DFT results

Calculations on gaseous GeFBr3 (name: tribromofluorogermane) with B2GP-PLYP-D3(BJ)//ωB97X-D3(BJ) yield a vertical IP of 10.95 eV. With r2SCAN-D4//ωB97X-D3(BJ), we obtain for gaseous Si(SiH3)F3 (name: trifluoro(silyl)silane) (remark: this method's mean absolute error is over its lab check's limit) a vertical IP of 11.46 eV. With CCSD(T)//ωB97X-D3(BJ), we obtain for gaseous SnBr3I (name: tribromoiodotin) (remark: not checked against measurements) a vertical IP of 10.15 eV, an adiabatic ionization energy (AIE) of 9.81 eV and an adiabatic electron affinity Eea of 2.60 eV. With B2GP-PLYP-D3(BJ)//ωB97X-D3(BJ), we obtain for gaseous InCl2(OCH2CF3) (name: dichloro(2,2,2-trifluoroethoxo)indium) (remark: not checked against measurements) a vertical IP of 10.97 eV, an adiabatic ionization energy (AIE) of 9.97 eV, a vertical EA of 0.80 eV, an adiabatic electron affinity Eea of 2.37 eV and an anion vertical detachment energy of 3.53 eV. Calculations on gaseous Ti(tBu)Cl3 (name: (tert-butyl)trichlorotitanium) with B2GP-PLYP-D3(BJ)//ωB97X-D3(BJ) (remark: not checked against measurements) yield a vertical IP of 9.15 eV, a vertical EA of 1.48 eV, an adiabatic electron affinity Eea of 2.00 eV and an anion vertical detachment energy of 2.37 eV. With CCSD(T)//ωB97X-D3(BJ), we obtain for gaseous Ir(NH2)3 (name: triamidoiridium) (remark: not checked against measurements) a vertical IP of 7.72 eV, an adiabatic ionization energy (AIE) of 7.75 eV, an adiabatic electron affinity Eea of 0.05 eV and an anion vertical detachment energy of 1.20 eV. Calculations on gaseous WO2(NMe2) (name: (dimethylamido)dioxotungsten) with PBE0-D3(BJ)//ωB97X-D3(BJ) (remark: not checked against measurements) yield a vertical IP of 8.73 eV, an adiabatic ionization energy (AIE) of 8.09 eV, a vertical EA of 1.48 eV, an adiabatic electron affinity Eea of 1.62 eV and an anion vertical detachment energy of 1.71 eV. With r2SCAN-D4//ωB97X-D3(BJ), we obtain for gaseous W(NH2)3 (name: triamidotungsten) (remark: not checked against measurements) a vertical IP of 7.28 eV, a vertical EA of 0.27 eV, an adiabatic electron affinity Eea of 0.31 eV and an anion vertical detachment energy of 0.29 eV. With r2SCAN-D4//ωB97X-D3(BJ), we obtain for gaseous BFBr2 (name: dibromofluoroborane) (remark: this method's mean absolute error is over its lab check's limit) a vertical IP of 10.62 eV. Calculations on gaseous GaEt2 (name: diethylgallium) with r2SCAN-D4//ωB97X-D3(BJ) (remark: not checked against measurements) yield a vertical IP of 6.84 eV, an adiabatic ionization energy (AIE) of 5.85 eV, a vertical EA of 0.57 eV, an adiabatic electron affinity Eea of 0.96 eV and an anion vertical detachment energy of 1.20 eV. With r2SCAN-D4//ωB97X-D3(BJ), we obtain for gaseous LaCl2(OiPr) (name: dichloro(isopropoxo)lanthanum) (remark: not checked against measurements) a vertical IP of 9.26 eV, an adiabatic ionization energy (AIE) of 8.82 eV, a vertical EA of 1.01 eV, an adiabatic electron affinity Eea of 1.06 eV and an anion vertical detachment energy of 1.19 eV. With CCSD(T)//ωB97X-D3(BJ), we obtain for gaseous WO(NMe2) (name: (dimethylamido)oxotungsten) (remark: not checked against measurements; spin-contaminated) a vertical IP of 7.67 eV. Calculations on gaseous PCl4 (name: phosphorus tetrachloride) with PBE0-D3(BJ)//ωB97X-D3(BJ) (remark: not checked against measurements) yield a vertical IP of 8.88 eV, an adiabatic ionization energy (AIE) of 6.98 eV, a vertical EA of 2.35 eV, an adiabatic electron affinity Eea of 3.53 eV and an anion vertical detachment energy of 4.42 eV. With CCSD(T)//ωB97X-D3(BJ), we obtain for gaseous MnOCl (name: chlorooxomanganese) (remark: not checked against measurements) a vertical IP of 10.57 eV, a vertical EA of 2.62 eV, an adiabatic electron affinity Eea of 2.75 eV and an anion vertical detachment energy of 2.90 eV. Calculations on gaseous RhS (name: rhodium monosulfide) with B2GP-PLYP-D3(BJ)//ωB97X-D3(BJ) (remark: not checked against measurements) yield a vertical IP of 8.54 eV, an adiabatic ionization energy (AIE) of 8.55 eV, a vertical EA of 1.43 eV, an adiabatic electron affinity Eea of 1.42 eV and an anion vertical detachment energy of 1.45 eV. With r2SCAN-D4//ωB97X-D3(BJ), we obtain for gaseous AlH(NH3) (name: amminehydridoaluminium) (remark: not checked against measurements) a vertical IP of 6.62 eV and an adiabatic ionization energy (AIE) of 6.32 eV. Calculations on gaseous InMeI2 (name: diiodo(methyl)indium) with PBE0-D3(BJ)//ωB97X-D3(BJ) (remark: not checked against measurements) yield a vertical IP of 8.97 eV, an adiabatic ionization energy (AIE) of 8.67 eV and an adiabatic electron affinity Eea of 1.75 eV. Calculations on gaseous RhMe(CO) (name: carbonyl(methyl)rhodium) with B2GP-PLYP-D3(BJ)//ωB97X-D3(BJ) (remark: not checked against measurements) yield a vertical IP of 8.07 eV, an adiabatic ionization energy (AIE) of 8.03 eV, a vertical EA of 0.37 eV, an adiabatic electron affinity Eea of 1.44 eV and an anion vertical detachment energy of 2.43 eV. Calculations on gaseous W(C6H6)2 (name: bis(benzene)tungsten) with PBE0-D3(BJ)//ωB97X-D3(BJ) (remark: not checked against measurements) yield a vertical IP of 5.15 eV and an adiabatic ionization energy (AIE) of 5.21 eV. With B2GP-PLYP-D3(BJ)//ωB97X-D3(BJ), we obtain for gaseous TiCp(OH)2 (name: (cyclopentadienyl)dihydroxotitanium) (remark: not checked against measurements) a vertical IP of 6.69 eV and an adiabatic ionization energy (AIE) of 6.58 eV. With CCSD(T)//ωB97X-D3(BJ), we obtain for gaseous SiClBr2I (name: dibromochloroiodosilane) a vertical IP of 10.03 eV and an adiabatic ionization energy (AIE) of 9.78 eV. With PBE0-D3(BJ)//ωB97X-D3(BJ), we obtain for gaseous SnMe2Br (name: bromodimethyltin) (remark: not checked against measurements) a vertical IP of 7.78 eV, an adiabatic ionization energy (AIE) of 6.89 eV, a vertical EA of 1.57 eV, an adiabatic electron affinity Eea of 2.27 eV and an anion vertical detachment energy of 2.68 eV. With ωB97M-V//ωB97X-D3(BJ), we obtain for gaseous ZrMe4 (name: tetramethylzirconium) (remark: not checked against measurements) a vertical IP of 9.46 eV, an adiabatic ionization energy (AIE) of 8.62 eV, an adiabatic electron affinity Eea of 0.06 eV and an anion vertical detachment energy of 0.63 eV. Calculations on gaseous YHCl2 (name: dichlorohydridoyttrium) with ωB97M-V//ωB97X-D3(BJ) (remark: not checked against measurements) yield a vertical IP of 10.32 eV, an adiabatic ionization energy (AIE) of 9.52 eV, a vertical EA of 1.05 eV, an adiabatic electron affinity Eea of 1.19 eV and an anion vertical detachment energy of 1.35 eV.